First-principles data

Bi<sub>2</sub>MnSe<sub>2</sub>Te<sub>2</sub> (R-3m)
functional: LDA (VWN)
remark: doubtful: the gap is so narrow that the bands may be inverted
hole mass (harmonic mean over directions): 0.222 m_e

NiPdSi<sub>4</sub>(11-20) surface (R-3m), film 3.9 angstroms in thickness
functional: DFT (PBE)
remark: doubtful: it includes the strain energy of another functional's geometry
surface energy: 1.0 J/m2

TeSe (P4/mmm)
functional: PET-OMAD-S (machine-learned potential)
energy of mixing from Te and Se in the Cmmm structure: -14.13 meV/atom

2H-tungsten ditelluride, atomically thin sheet, 1-layer
functional: PBE+rVV10L
electron affinity: 3.6 eV

Ga<sub>9</sub>In<sub>3</sub>S<sub>9</sub>Se<sub>2</sub>Te (P31m)
functional: r2SCAN+rVV10
remark: doubtful: it includes the strain energy of another functional's geometry
energy of mixing from InGa3SeS3 and InGa3TeS3 in the P3m1 structure: -3.230 meV/atom

ordered Sc<sub>0.5</sub>In<sub>0.5</sub>N, slab model of the (010) surface, approximately 9 Å thick, with Al on the outermost Sc sites
functional: DFT (PBE)
ionization energy: 4.7 eV

AsGaIn<sub>2</sub>P<sub>2</sub>(010) surface (Imm2), film 6.1 angstroms in thickness
functional: PET-OMAD-S (machine-learned potential)
surface energy: 0.7 J/m2

ordered BaMo<sub>0.5</sub>W<sub>0.5</sub>O<sub>4</sub> (I-4)
functional: SCAN
remark: doubtful
mean electron mass: 2.03 m_e